DFT results

compound, theory, result
WN(0001)/BaMg₂Bi₂(0001), r2SCAN+rVV10, shortest film–substrate distance 2.87 Å; dipole-induced potential shift at the interface 2.20 eV
RuAl(111)/CuSbS₂(001), r2SCAN+rVV10, shortest film–substrate distance 2.23 Å; dipole-induced potential shift at the interface -0.04 eV
"I-42d CdSnP2(100) on I-42d ZnGeAs2(100), fit 2", r2SCAN+rVV10, shortest cross-interface distance d_min 2.34 Å
LaRh₂(100)/Ba₂OTe(001), r2SCAN+rVV10, shortest film–substrate distance 2.67 Å; dipole-induced potential shift at the interface 1.62 eV
Pm-3n Nb3Sn(110) on Pnnm FeAs2(010), r2SCAN+rVV10, shortest film–substrate distance 2.43 Å; dipole-induced potential shift at the interface -1.25 eV
NbIr(101)/AgInSe₂(101), r2SCAN+rVV10, shortest film–substrate distance 2.49 Å; dipole-induced potential shift at the interface -0.62 eV
LuS(100)/VFeSb(100), r2SCAN+rVV10, shortest film–substrate distance 2.36 Å; dipole-induced potential shift at the interface -1.31 eV
P-62m TaN(10-10) on Pnma BaSi2O5(100), r2SCAN+rVV10, shortest film–substrate distance 2.07 Å; dipole-induced potential shift at the interface 3.78 eV